First-principles data

When TlCaVO4 (space group Pnma) is calculated with r2SCAN, the bulk modulus K is 68 GPa.
We ran r²SCAN+rVV10 on Sr3Pt2Sb2IF (space group R3m) and found that its D_calc is 6.80 g cm⁻³, its energy relative to competing phases is 131 meV atom⁻¹, its atomization energy per atom is 4.53 eV atom⁻¹ and its density of states at the Fermi level is 0.35 per eV per atom.
When rhombohedral Nb3FeLi4O12 (space group R3) is calculated with r2SCAN (remark: the magnetic order is undecided), the net magnetization is 0.15 μB per atom.
When rhombohedral VAl7O12 (space group R3) is calculated with r²SCAN+U, the formation energy per atom is -3.27 eV atom⁻¹.
When monoclinic Ta2La5O12 (space group C2/m) is calculated with r2SCAN, the average volume per atom is 15.6 Å³ per atom.
When tetragonal Ge2Si (space group P42/ncm) is calculated with the study of doping limits (r²SCAN, against HSE06's band edges), the p-type Fermi-level pinning energy above the valence-band maximum is -0.76 eV and the n-type doping limit below the conduction band minimum is -0.88 eV.
We ran r2SCAN on rhombohedral HfErN2 (space group R-3m) and found that its surface energy γ of the lowest-energy face in its most stable termination is 1.51 J m⁻² and its work function Φ for the most stable facet and termination is 1.70 eV.
When rhombohedral Fe3Nb3Si2 (space group R-3m) is calculated with r2SCAN, the D_calc is 7.58 g cm⁻³, the energy relative to competing phases is 106 meV atom⁻¹, the atomization energy per atom is 5.70 eV atom⁻¹ and the density of states at the Fermi level is 0.59 per eV per atom.
When monoclinic Mo3HgK4O12 (space group C2/c) is calculated with HSE06, the computed smallest direct gap is 4.52 eV.
When monoclinic CaBiGeOHSe3 (space group C2/m) is calculated with r²SCAN+rVV10, the D_calc is 5.53 g cm⁻³, the energy relative to competing phases is 97 meV atom⁻¹ and the atomization energy per atom is 3.80 eV atom⁻¹.
When monoclinic Si4O7S2 (space group C2/c) is calculated with r2SCAN, the bulk modulus K is 28 GPa.
When orthorhombic ScLuGdH3O3 (space group Imm2) is calculated with HSE06, the computed VBM–CBM gap is 4.29 eV.
When substitutional P on the S site (PS) in hexagonal AlBeNd3S7 (space group P63) is calculated with r²SCAN, against HSE06's band edges (remark: 4f levels left out), the donor depth below E_c is 2.10 eV, the acceptor transition level of the dopant relative to the valence-band maximum is 0.86 eV and the distance of the deepest charge transition level from the closer band edge is 0.86 eV.
When rhombohedral Al7CuZr4 (space group R-3m) is calculated with r2SCAN, the net magnetization is 0.00 μB per atom.
When orthorhombic AlZnPS (space group Pmn21) is calculated with r2SCAN, the formation energy per atom is -0.87 eV atom⁻¹.
When rhombohedral VAlO4 (space group R-3) is calculated with r2SCAN, the net magnetization is 0.00 μB per atom.
When TiV4W8Hg2 (space group C2/m) is calculated with PBEsol, the average volume per atom is 15.8 Å³ per atom.
We ran r2SCAN on BiBO3 (space group P213) and found that its formation energy per atom is -1.89 eV atom⁻¹.
We ran r2SCAN on triclinic Hf5U2Pa2P10 (space group P-1) and found that its maximum local moment m_max is 2.09 μ_B, its spontaneous magnetization is 0.00 T, its abs(P(E_F)) is 0.00 % and its magnetic energy difference ΔE = E_other − E_FM (lowest-energy other order) is -5 meV per magnetic atom.
We ran r2SCAN on orthorhombic AlCo6Fe5 (space group Immm) and found that its shear modulus is 122 GPa and its E is 304 GPa.
We ran r2SCAN on hexagonal Hf3Sc5 (10-10) (space group P-6m2) and found that its E_ad (intact CH4, r2SCAN) is -0.21 eV.
We ran r2SCAN on Al2(B3O7)(OH) (space group Pnma) (remark: with most of the surface rearranged) and found that its elongation ratio of the Wulff shape is 1.15, its ECS flatness is 1.54, its fractional area of the dominant set of symmetry-equivalent faces on the Wulff polyhedron is 43 %, its area-averaged γ of the equilibrium crystal shape (ECS) is 0.77 J m⁻² and its Wulff crystal sphericity is 0.84.
We ran r²SCAN0 on rhombohedral Pt8MgSr7F48 (space group R-3) and found that its average volume per atom is 15.5 Å³ per atom.
When monoclinic Cu2Ac4Te3 (113) (space group C2/m) is calculated with r2SCAN, the surface energy per unit area is 0.58 J m⁻².
We ran DD-r²SCANH on hexagonal Al3MgC2N (space group P63/mmc) and found that its smallest vertical gap relative to the band gap E_g, both from DD-r2SCANH is 0.29 eV.
When TiSi35C36 (space group P3m1) is calculated with HSE06+D3, the net magnetization is 0.00 μB per atom.
We ran r²SCAN+rVV10 on wurtzite-derived BeSiN2 and found that its shear modulus is 188 GPa and its E is 447 GPa.
When monoclinic Mg2As2O7 (space group C2) is calculated with r2SCAN, the bulk modulus K is 116 GPa.
When LiMg2ZnInO5 (space group Cm) is calculated with HSE06, the computed smallest direct gap is 4.58 eV.
When monoclinic WTa2Rb2TeO12 (101) (space group C2/m) is calculated with r2SCAN, the surface energy per unit area is 0.86 J m⁻².
We ran r2SCAN on orthorhombic PbCaGe (041) (space group Cmcm) (remark: perhaps lowered by a distortion) and found that its surface energy per unit area is 0.45 J m⁻².
We ran r2SCAN on Dy2NiSn6 (space group Fm-3m) (remark: 4f moments left out) and found that its net magnetization is 0.00 μB per atom.